Simulation summary

[DFT-PBEsol] Ni6AuCu2Sn3 (Immm), +1% biaxial strain in the (100) plane: cell volume per atom = 13.4 Å³ per atom
[DFT-PBE] ordered Cd0.5Zn0.5S0.5Se0.5 (R3m): elastic constant C33 = 99.40 GPa, elastic constant C44 = 18.60 GPa
[DFT-PBE] YFeS3 (Pm-3m): density of states within about 0.2 eV of the Fermi energy = 0.823 states/eV per atom, spin polarization near EF = -70.62 %, maximum atom-resolved spin moment = 2.277 μ_B
[DFT-PBE] In4PN3 (P-43m): formation energy per atom = 0.14 eV atom⁻¹
[DFT-PBEsol] Pb6SiO8 (P6_3mc), in the Sn6SiO8 lattice: average distance from each atom to its closest neighbor = 1.995 Å, ⟨d⟩ from the Pb site to its 2 NNs = 2.180 Å
[GFN1-xTB (tight binding)] NbWSSe3 (P3m1) (remark: doubtful: it relaxed to a cell whose proportions differ from the given one's by over 8%): calculated VBM–CBM gap = 0.00 eV
[MACE-MPA-0 (machine-learned potential)] Pb3GeSn2 (Imm2), +1.5% (010) biaxial strain: cell volume per atom = 37.1 Å³ per atom
[PET-MAD-S 1.6 (machine-learned potential)] ordered Sc0.8Al0.1In0.1N (P2/m), +4.5% (001) biaxial strain: cell volume per atom = 11.9 Å³ per atom